Computed values

| formula | space group | case | theory | remark | result |
|---|---|---|---|---|---|
| homogeneous gas-phase protolytic reaction between SiBr2F2 and HF producing SiBrF3 and HBr | - | - | ωB97X-D3(BJ) | - | activation entropy at 298 K and 1 bar (from separated reactants, singlet path) -137.1 J/(mol K); zero-point contribution to the activation enthalpy (from separated reactants, singlet path) 0.5 kJ/mol |
| amorphous In-Ga-Zn oxide (In:Ga:Zn = 1:4:1) | - | Ga atom (bonded to 5 O; 3.49 Å from the defect) at an O vacancy holding two H (charge 0; as two H on metals; the missing O was bonded to 3 Ga and 1 Zn; nearest metals Ga at 1.7 Å, Ga at 2.0 Å, Ga at 2.4 Å, Zn at 2.7 Å and Ga at 3.5 Å) | HSE06 on r²SCAN geometries | such values missed their lab check; a learned potential made the glass | quadrupole coupling C_Q of ⁷¹Ga 16.6 MHz |
| TiN (titanium(III) nitride) | Fm-3m, no. 225 | (1 1 1)-oriented surface, 17.1 Å slab with stepped termination, surface cell a = 5.98 Å, b = 5.98 Å, γ = 60°, one of its two surfaces, N site at depth 0.33 Å from the outermost atom | r2SCAN | r2SCAN probably overstates the clean faces' magnetism | Bader charge -1.63 e; shortest N-Ti distance 1.957 Å |
| HfZrO4 (hafnium zirconate) | Pc, no. 7 | hydrogen at an interstitial site paired with magnesium substituting for hafnium, net spin moment: 1 μB for charge -2, 0 μB for charge -3 | HSE06 | one charge is never the lowest (negative U); the pair isn't bound at some charges; the host also self-traps holes; such energies were too low in their lab check | vertical emission energy if radiative (hole capture at charge -3) 0.94 eV |
| Nd/Al co-doped BaTiO3 perovskite (3 Nd replacing Ba and 3 Al replacing Ti per 8 f.u.) | - | single stress-free SQS cell, P1 | HSE06 on r²SCAN+rVV10 geometries | not checked against measurements; 4f levels left out | calculated band gap 3.29 eV |
| *N2O → *NO + *N on Ir(111) predosed with chlorine to 7.8 atoms nm⁻² | - | slab area 1.03 × 10⁻¹⁴ cm² per cell | rev-vdW-DF2 | the search may have missed a lower arrangement of the layer; an earlier saddle may be higher | N-N distance in the transition state (breaking bond) 1.96 Å; magnitude of the transition state's imaginary frequency (rigid slab) 29 cm-1; net Bader charge on the adsorbate in the transition state -0.49 e; zero-point correction to the forward barrier -0.04 eV |
| alpha-quartz silicon(IV) oxide | - | sulfur substituting for oxygen paired with fluorine substituting for oxygen, spin magnetic moments of 1 and 0 μB in charge states 0 and -1, respectively, metastable in charge state 0 | HISS | it has rearranged away from the named sites; one charge is never the lowest (negative U); other motions may carry the capture; the carrier moves to other atoms on the way, and a lower barrier may exist; one vibration describes it poorly; such barriers missed their lab check, and real ones can be far lower | Marcus capture barrier (hole capture at charge -1) 0.50 eV |
| bare Mo(110) | - | ordered monolayer of the phosphonic acid C6H2F5O3P (R-PO(OH)2 → RPO3H* + ½ H2, R = pentafluorophenyl), 2.86 molecules per nm², 1 per cell | rev-vdW-DF2 | this kind of calculation missed its lab check; such changes were mostly too negative | change in work function on coating -0.77 eV |
| AlSb:Mg (F-43m, [Mg] = 1.1×10²¹ cm⁻³, 6.25% of the Al sublattice) | - | periodic dopant array, charge state q = 0, cell fixed to the undoped r2SCAN+rVV10 lattice, no SOC | r2SCAN | the same calculation in HSE06 missed its lab check | optical effective mass (undoped host with as many holes in rigid bands) 0.443 m_e; unscreened plasma energy (undoped host with as many holes in rigid bands) 1.83 eV |
| stibnite Sb2S3 | Pnma | Br on S's site, on the 4c site with 3 Sb neighbours at a mean 2.75 Å | DD-RSH-CAM | - | distance from the Br atom to its nearest neighbour, Sb (charge +1) 2.89 Å; displacement of the Br atom from the lattice site (charge +1) 0.08 Å; distance from the Br atom to its nearest neighbour, Sb (charge -1) 2.67 Å; displacement of the Br atom from the lattice site (charge -1) 0.12 Å |
| bixbyite In2O3 | Ia-3 | C on O's site next to interstitial H, charge 0, spin 1/2, about C1 symmetry, nucleus: C with 1 H at 1.10 Å and 4 In at 2.16 to 2.48 Å, part of the defect and with the most spin | PBEsol on HSE06 geometries | this charge is never the stable one | isotropic ¹³C hyperfine coupling a 55.8 MHz; axial ¹³C hyperfine coupling b (A∥ = a + 2b) 52.0 MHz; net spin on the atom (in its Voronoi cell) 0.571 electrons |
| bilayer of α-In2Se3-type In2Te3 (fourfold side down) in AbBcA CbBaC stacking | - | stacking order: bottom → top, anions: uppercase | optB86b-vdW | not checked against measurements; rough, as the gap is nearly or fully closed; a layer's own planes slip at some shifts, so it may keep its form only by symmetry; sensitive to the choice of valence shells | energy relative to AbBcA BaAcB stacking -4.12 meV per unit cell; interlayer spacing between the facing atomic planes 3.106 Å |
| (2×2)-O_hcp/Ru(0001) at θ_O = 0.25 | - | C atom (in C12H9Co2O6; bonded to O and Co, and to Ru of the surface) of reacted dicobalt hexacarbonyl tert-butylacetylene (split into C12H9Co2O6 (on O and Ru) and H (on Ru)), surface coverage 0.57 nm⁻² | r²SCAN ΔSCF on r²SCAN+rVV10 geometries | not checked against measurements; other products may be lower | core-level C 1s binding-energy shift (relative to C bonded to O and Co in gaseous CCTBA, a mean over 6 such atoms, after adding the adsorbate-free surface's work function) -2.47 eV; initial-state part of the C 1s shift (relative to C bonded to O and Co in gaseous CCTBA, a mean over 6 such atoms, after adding the adsorbate-free surface's work function) 0.24 eV; final-state (screening) part of the C 1s shift (relative to C bonded to O and Co in gaseous CCTBA, a mean over 6 such atoms, after adding the adsorbate-free surface's work function) -2.71 eV |
| amorphous Ga2O3 | - | Ga atom (with a share of the trapped electrons; neighbours O at 1.83, 1.87 and 1.97 Å; nearest metal Ga at 2.52 Å; 1.8 Å from the defect) at an O vacancy (charge 0; the missing O was bonded to 3 Ga; nearest metals Ga at 1.4 Å, Ga at 1.8 Å, Ga at 2.2 Å, Ga at 2.8 Å and Ga at 3.0 Å) | r2SCAN | not checked against measurements; a learned potential made the glass; with the core hole its sign may differ | initial-state Ga 1s binding-energy shift (relative to its element's mean in the defect-free film) 0.03 eV; initial-state Ga 1s binding-energy shift (relative to the same atom without the defect) -0.02 eV |
| fragmentation of surface-bound Al(N(CH3)2)Cl2 into AlCl2 and N(CH3)2 adsorbates on the aluminum-terminated (100) facet of NiAl | - | - | harmonic transition-state theory on rev-vdW-DF2 | this method missed its lab check on barriers | log10 of the forward rate constant in s⁻¹ (200 °C) 5.0; log10 of the forward rate constant in s⁻¹ (300 °C) 6.6; log10 of the forward rate constant in s⁻¹ (400 °C) 7.7; log10 of the backward rate constant in s⁻¹ (300 °C, per site at unit coverages) 8.3; log10 of the reaction probability per collision from the gas (300 °C) 0.0 |
| added Ge atom in a-In2O3 | - | defect charge +4, ensemble average over cells | r2SCAN | a learned potential made the glass | Bader charge of Ge (at the transition state of migration) 2.38 e; net spin moment (at the transition state of migration) 0.0 μB; distance from Ge to its nearest atom (at the transition state of migration) 1.75 Å; strain energy of the glass (at the transition state of migration) 7.96 eV |
| monoclinic HfO2 | P21/c | Ca on Hf's site next to a vacancy of O, charge -1, spin 1/2, on the O site with 3 Hf at a mean 2.08 Å, about C1 symmetry, nucleus: Hf with 6 O at 2.04 to 2.23 Å, 3.44 Å from the atom with the most spin | r²SCAN on HSE06 geometries | - | net spin on the atom (in its Voronoi cell) 0.228 electrons |
| amorphous multicomponent oxide with In, Ga and Zn cations in a mole ratio of 2:3:1 | - | O atom (bonded to 2 In and 2 Zn; 3.28 Å from the defect) at an O vacancy with one H 2.9 Å away (charge -1; as H on metal; the missing O was bonded to 1 In and 2 Ga; the metals nearest to the vacant site are Ga at 1.4 Å, Ga at 1.6 Å, In at 2.2 Å, Ga at 2.8 Å and Ga at 3.5 Å) | HSE06 on r²SCAN geometries | such values missed their lab check; a learned potential made the glass; metals trap two of the electrons, and in HSE06 such forms are almost never as stable as charge +1 | quadrupole coupling C_Q of ¹⁷O 2.81 MHz |
| amorphous In-Ga-Zn oxide (In:Ga:Zn = 2:1:3) | - | O atom (bonded to 1 In, 1 Ga and 1 Zn; to 2 In, 1 Ga and 1 Zn without the defect; 3.67 Å from the defect) at an O vacancy (charge +2; the missing O was bonded to 3 In and 1 Zn; nearest metals Zn at 2.1 Å, In at 2.2 Å, In at 2.4 Å, In at 2.6 Å and In at 3.5 Å) | HSE06 on r²SCAN geometries | such values missed their lab check; a learned potential made the glass; includes a lasting rearrangement of the glass | quadrupole coupling C_Q of ¹⁷O 5.26 MHz |
| the gas-phase ion-pair formation e⁻ + TiCl2(NMe2)2 → TiCl2(NMe2)⁻ + NMe2⁺ (rearranged) + e⁻ | - | - | B2GP-PLYP-D3(BJ)//ωB97X-D3(BJ) | not checked against measurements | thermochemical threshold energy at 0 K 8.10 eV |
| gaseous ZnCp2 | - | name: bis(cyclopentadienyl)zinc | binary-encounter-Bethe (BEB) theory on G0W0 levels//ωB97X-D3(BJ) | not checked against measurements | electron energy at the peak of the ionization cross section 75 eV |
| monoclinic ZrO2 | P21/c | Cl on O's site next to interstitial F, charge +1, spin 1/2, on the O site with 3 Zr at a mean 2.09 Å, about C1 symmetry, nucleus: O with 3 Zr at 2.05 to 2.16 Å, 4.6 Å from the atom with the most spin | PBEsol on HSE06 geometries | this charge is never the stable one | isotropic ¹⁷O hyperfine coupling a -5.55 MHz; axial ¹⁷O hyperfine coupling b (A∥ = a + 2b) -11.0 MHz; quadrupole coupling eQVzz/h of ¹⁷O -0.54 MHz; net spin on the atom (in its Voronoi cell) 0.071 electrons |
| α-quartz germanium(IV) oxide | - | vanadium substituting for germanium | DD-RSH-CAM | less sure for a partly filled d or f shell; the host's gap may be too wide; this method missed its lab check | transition level above valence band (+1/0) 4.05 eV; transition level below conduction band (+1/0) 4.33 eV; transition level above valence band (0/-1) 5.80 eV; transition level below conduction band (0/-1) 2.57 eV |
| the reaction chd* → cyclo[CH2CHCHCHCHCH]* + H* on Mo/Si-terminated tetragonal MoSi2(110) | - | chd: 1,3-cyclohexadiene | rev-vdW-DF2 | the barrier may be too low, as DFT didn't follow the whole path | C-H distance in the transition state (breaking bond) 1.71 Å; magnitude of the transition state's imaginary frequency (rigid slab) 99 cm-1; net Bader charge on the adsorbate in the transition state -1.03 e; zero-point correction to the forward barrier -0.10 eV |